DFT results

Calculations on SnTiBa₂O₆ (Fm-3m, cubic) with revPBE yield a volume of 14.2 Å³/atom.

Calculations on ZrPbBr₆ (P312, trigonal) with SevenNet-0+D3(BJ) (machine-learned potential) yield a volume of 33.7 Å³/atom.

Calculations on an ultrathin sheet of InTeI (P2₁/c, monoclinic) (2 monolayers) with r²SCAN+D3(BJ) yield a mean distance to the nearest neighbour of 2.891 Å, a height between the outermost atoms of 10.84 Å and a mean spacing of the layers of 7.029 Å.

Calculations on a neutral vacancy on the Zn sublattice in ZnMgO₂ (C2/m, monoclinic) (relative to the pure elements, supercell of 48 atoms) with PET-OMat-S (machine-learned potential) yield a formation energy of 3.99 eV.

Calculations on α-GeTe (R3m) with DFT-PBEsol yield a lattice constant a of 4.157 Å and a lattice constant c of 10.44 Å. In experiments on GeTe (R3m), a = 4.164, c = 10.69 Å (rhombohedral, 298 K, hexagonal axes).

With DFT (LDA), we obtain for CdLi₂SiGe₂ (R3m, rhombohedral) a density of states within about 0.4 eV of the Fermi level of 0.221 states/eV per atom.

With DFT-PBEsol, we obtain for Si at the P position (next to 1 Al and 3 In) in AlInP₂ (P3m1, trigonal) (1 out of 18) (remark: doubtful) a net spin moment of the cell of 0.482 μB and a largest spin moment on one atom of 0.059 μB.

Calculations on the WSiC₂ (11-20) surface (R3m, rhombohedral) (9.3 Å thick film) with DFT-PBE yield a surface energy of 1.92 J/m2.

With PBE0, we obtain for a neutral vacancy on the Br sublattice in vacancy-ordered double perovskite rubidium hexabromoplatinate(IV) (periodic cell with 36 atoms) a calculated widest gap near the Fermi level of 2.424 eV, a calculated gap between filled and empty levels of 2.424 eV, a net spin moment of the cell of 1 μB and a largest spin moment on one atom of 0.494 μB.

Calculations on ZrHf₂Se₆ (P-31m, trigonal) with HSE06@PBE yield a calculated band gap of 0.95 eV.

With DFT-PBEsol, we obtain for the (010) surface of PdNiGe2 (Pmn21) (5.6 Å film) a mean distance to the nearest neighbour of 2.386 Å, a distance between the film's outermost nuclei of 4.705 Å and a shortest distance between two atoms of 2.304 Å.

Calculations on a sheet of Sn3GeSe8 (P-3m1) (2 layers) with r²SCAN+D3(BJ) yield a calculated band gap of 0.52 eV.

Calculations on the tetragonal tungsten silicide (001) surface (11.7 Å thick film) with PET-MAD-S 1.6 (machine-learned potential) yield a surface energy of 2.20 J/m2.

Calculations on zinc-blende hafnium monocarbide (F-43m, cubic) with DFT-PBEsol yield a volume of 15.6 Å³/atom.

Calculations on the Al₄P₂AsSb (11-20) surface (R3m, rhombohedral) (10.1 Å thick film) with revTPSS (remark: doubtful: it includes the strain energy of another functional's geometry) yield a surface energy of 0.66 J/m2.

With DFT-PBE, we obtain for the (110) face of Au (gold) (Im-3m, cubic) (4.6 Å thick film) (remark: doubtful: it includes the strain energy of another functional's geometry) a surface energy of 0.71 J/m2. Experiment gives Au (Fm-3m) a mean surface energy of 1.35 J/m² (solid-vapor interface).